* clean Ru(0001) surface, bis(ethylcyclopentadienyl)ruthenium adsorbed on a full inhibitor layer of pyridine (bound by pyridine → pyridine*; 2.5 per nm²), less one molecule per cell,, 1.57 nm² supercell, gas pressure 10 Pa: transition-state theory on rev-vdW-DF2//r2SCAN+rVV10 (remark: not checked against measurements; with estimated vibrations) log10(equilibrium coverage) of the molecularly adsorbed species at 250 °C, as a fraction of sites and with reactions neglected -5.0
* clean W(110) surface, bis(tert-butylimido)bis(dimethylamido)molybdenum adsorbed on a full inhibitor layer of butylphosphonic acid (bound by BuPO3H2 → PC4H10O3* + ½ H2; 5.4 per nm²), less one molecule per cell,, 1.48 nm² supercell, gas pressure 10 Pa: transition-state theory on optB88-vdW//r2SCAN+rVV10 (remark: not checked against measurements; the reference layer relaxed to a lower form; with estimated vibrations) log10(equilibrium coverage) of the molecularly adsorbed species at 250 °C, as a fraction of sites and with reactions neglected -7.7
* amorphous Al$_{2}$O$_{3}$ film surface with an areal OH density of 7.2/nm², tetrakis(dimethylamido)hafnium adsorbed on a full inhibitor layer of bis(dimethylamino)dimethylsilane (bound by SiMe2(NMe2)2 + H* → SiC4H12N* + C2H7N; 1.8 per nm²), 1.11 nm² supercell, gas pressure 10 Pa: transition-state theory on r2SCAN+rVV10 (remark: not checked against measurements; one patch of a glass that a learned potential made; the slab has a lower form; with estimated vibrations) log10(equilibrium coverage) of the molecularly adsorbed species at 250 °C, as a fraction of sites and with reactions neglected -9.9
* amorphous SiO$_{2}$ film surface with an areal OH density of 4.1/nm², pinacolborane adsorbed, 1.45 nm² supercell, gas pressure 10 Pa: transition-state theory on r2SCAN+rVV10 (remark: not checked against measurements; one patch of a glass that a learned potential made; the slab has a lower form) log10(equilibrium coverage) of the molecularly adsorbed species at 250 °C, as a fraction of sites and with reactions neglected -4.3
* amorphous MoO$_{3}$ with 4.1 × 10¹⁴ OH/cm² (model of Mo native oxide), HfCl4 adsorbed on a full inhibitor layer of (dimethylamino)trimethylsilane (bound by SiMe3(NMe2) + H* → SiC3H9* + C2H7N; 2.7 per nm²), 1.46 nm² supercell, gas pressure 10 Pa: transition-state theory on HSE06-D3(BJ)//r2SCAN+rVV10 (remark: not checked against measurements; one patch of a glass that a learned potential made; with estimated vibrations) log10(equilibrium coverage) of the molecularly adsorbed species at 250 °C, as a fraction of sites and with reactions neglected -4.6
* a-Si$_{2}$N$_{2}$O (NH$_{2}$: 1.7 nm⁻², OH: 3.4 nm⁻², NH: 3.4 nm⁻²), tricarbonyl(trimethylenemethane)ruthenium adsorbed on a full inhibitor layer of (dimethylamino)trimethylsilane (bound by SiMe3(NMe2) + H* → SiC3H9* + C2H7N; 2.5 per nm²), less one molecule per cell,, 1.18 nm² supercell, gas pressure 10 Pa: transition-state theory on ωB97M-V//r2SCAN+rVV10 (remark: not checked against measurements; one patch of a glass that a learned potential made; the slab has a lower form; with estimated vibrations) log10(equilibrium coverage) of the molecularly adsorbed species at 250 °C, as a fraction of sites and with reactions neglected -7.8
* clean Mo(110) surface, MoCl5 adsorbed on a full inhibitor layer of trimethoxy(phenyl)silane (bound by SiPh(OMe)3 → SiC9H13O3* + ½ H2; 1.3 per nm²), 1.54 nm² supercell, gas pressure 10 Pa: transition-state theory on r2SCAN+rVV10 (remark: not checked against measurements; with estimated vibrations) log10(equilibrium coverage) of the molecularly adsorbed species at 400 °C, as a fraction of sites and with reactions neglected 0.0
* clean Cu(111) surface, tetrakis(dimethylamido)hafnium adsorbed on a full inhibitor layer of iodoethane (bound by EtI → C2H5* + I*; 2.7 per nm²), less one molecule per cell,, 1.48 nm² supercell, gas pressure 10 Pa: transition-state theory on r2SCAN+rVV10 (remark: not checked against measurements; with estimated vibrations) log10(equilibrium coverage) of the molecularly adsorbed species at 250 °C, as a fraction of sites and with reactions neglected -5.5
* amorphous Si3N4 with 4.3 NH2 and 4.3 NH per nm², (benzene)(1,3-cyclohexadiene)ruthenium adsorbed on a full inhibitor layer of acetic acid (bound by AcOH + NH2* → C2H3O2* + NH3; 4.3 per nm²), 1.16 nm² cell, gas at 10 Pa: transition-state theory on optB88-vdW//r2SCAN+rVV10 (remark: not checked against measurements; one patch of a glass that a learned potential made; the slab has a lower form; with estimated vibrations) log10(equilibrium coverage) of the molecularly adsorbed species at 250 °C, as a fraction of sites and with reactions neglected -5.0
* amorphous HfO2 with 6.7 OH per nm², tetrakis(tert-butoxo)hafnium adsorbed on a full inhibitor layer of bis(dimethylamino)dimethylsilane (bound by SiMe2(NMe2)2 + H* → SiC4H12N* + C2H7N; 1.7 per nm²), 1.19 nm² cell, gas at 10 Pa: transition-state theory on optB88-vdW//r2SCAN+rVV10 (remark: not checked against measurements; crowded by its periodic images; one patch of a glass that a learned potential made; with estimated vibrations) log10(equilibrium coverage) of the molecularly adsorbed species at 250 °C, as a fraction of sites and with reactions neglected -2.9
* hydroxylated monoclinic ZrO2(-111), with 4.5 bridging OH per nm², H2 adsorbed on a full inhibitor layer of butylphosphonic acid (bound by BuPO3H2 + OH* → PC4H10O3* + H2O; 4.5 per nm²), 1.33 nm² cell, gas at 10 Pa: transition-state theory on optB88-vdW//r2SCAN+rVV10 (remark: r2SCAN+rVV10 missed its lab check on layers' densities and losses; the reference surface relaxed to a lower form) log10(equilibrium coverage) of the molecularly adsorbed species at 250 °C, as a fraction of sites and with reactions neglected -6.3
* clean TiN(100), tricarbonyl(trimethylenemethane)ruthenium adsorbed on a full inhibitor layer of bis(dimethylamino)dimethylsilane (bound by SiMe2(NMe2)2 → SiC4H12N* + C2H6N*; 1.1 per nm²), 1.78 nm² supercell, gas pressure 10 Pa: transition-state theory on rev-vdW-DF2//r2SCAN+rVV10 (remark: not checked against measurements; its electronic state is in doubt; with estimated vibrations) log10(equilibrium coverage) of the molecularly adsorbed species at 250 °C, as a fraction of sites and with reactions neglected -7.8